triclinic Gd4Zr3O12(21-3) (space group P1, No. 1), Gd4Zr3O9 termination above 3 O, from the bulk band edges; HSE06; electron affinity 0.8 eV
orthorhombic BaMgF4(100) (space group Cmc21, No. 36), BaMgF4 termination above BaMgF4, from the bulk band edges; r2SCAN; electron affinity -0.5 eV
stannite-type Cu2ZnGeSe4, Mg replacing Cu; r2SCAN with HSE06 band edges; E(0/+) - E_VBM 0.80 eV; donor ionization energy (0/+) 0.01 eV
monoclinic Sn3F8 (space group P21/c, No. 14); r2SCAN+rVV10; layer thickness z_max − z_min from atomic coordinates 2.93 Å; stacking period per layer in the parent crystal 4.67 Å; distance of closest approach between atoms of different layers 2.97 Å
γ-Ca2SiO4 (space group Pnma, No. 62), Si self-interstitial; HSE06 (remark: further charges may be stable); E(2+/4+) - E_VBM 2.94 eV; E_CBM - E(2+/4+) 3.00 eV; E(+/2+) - E_VBM 3.55 eV; E_CBM - E(+/2+) 2.40 eV; E(0/+) - E_VBM 4.76 eV; donor ionization energy (0/+) 1.19 eV
tetragonal BaCu2O2 (space group I41/amd, No. 141), N replacing O; r2SCAN with HSE06 band edges; no. of unpaired electrons for defect charge 0 1; no. of unpaired electrons for defect charge -1 0.00
trigonal NiMn2O6 (space group P-31m, No. 162); r2SCAN; ΔHf -1.5 eV per atom
orthorhombic Pr3NS3(101) (space group Pnma, No. 62), a half-occupied layer of S termination above a half-occupied layer of S and Pr, from the bulk band edges; r2SCAN (remark: 4f levels left out); electron affinity 3.8 eV